Simulation summary

crystal	symmetry	case	theory	remark	net magnetization [μ_B/atom]
Cs$_2$NiO$_2$(110) surface	I4/mmm	6.2 Å film	PBE+U	-	0.40
MoCoSi	F$\bar{4}$3m	-	SCAN	-	0.30
Co$_3$Pd	Imm2	-	DFT-PBE	-	1.37
Co$_2$PtAl(110) surface	Pmmm	8.5 Å film	revPBE	-	0.75
Na2MnCl4	Pbam	(010) surface, 12.0 Å film	revPBE	-	0.71
CsCrP$_2$Te$_7$	C2	-	DFT (LDA)	-	0.27
fcc Ni(111) surface	-	9.9 Å film	revPBE	-	0.67
Ni$_4$SiGeO$_8$	F$\bar{4}$3m	-	DFT-PBEsol	doubtful	0.57
FeCoNi$_2$(110) surface	Pmmm	8.0 Å film	DFT (LDA)	-	1.40
HfMnGe(10$\bar{1}$0) surface	P$\bar{6}$2m	17.0 Å film	DFT-PBEsol	-	0.65
Co2Cu2Al	I4/mmm	-	DFT-PBE	-	0.27
MnFe$_3$(010) surface	Cmmm	6.0 Å film	DFT-PBE	doubtful	2.09
L11 NiCu(10$\bar{1}$0) surface	-	4.3 Å film	DFT-PBEsol	-	0.22
Co2AgCu4	C2/m	(100) surface, 10.5 Å film	vdW-DF-C09	-	0.49
TiCrSb2	-	(10-10) film, about 14 Å thick	DFT (r2SCAN)	doubtful	0.64
VSnSe4	P2/m	-	PBE+D3(BJ)	-	0.14
ordered Fe$_2$Sb$_{0.5}$As$_{0.5}$	P4mm	-	rSCAN	-	1.68
α-TiCl3	R-3	-	DFT (LDA)	-	0.25
BaMn2P2	I4/mmm	(101) surface, 10.9 Å film	DFT-PBE	-	0.78
BaSrMn2O6	P63/mmc	-	DFT-PBE	not the ground state	0.60
Ta2Cr3NbC6	Pmmm	-	DFT-PBEsol	-	0.47
Cu2Sb-type MnAlGe(100) surface	P4/nmm	3.9 Å film	DFT-PBE	-	1.13
RhCo	P$\bar{6}$m2	-	RPBE	-	1.25
CrNiTe2	P-3m1	(11-20) surface, 8.0 Å film	DFT-PBE	-	0.68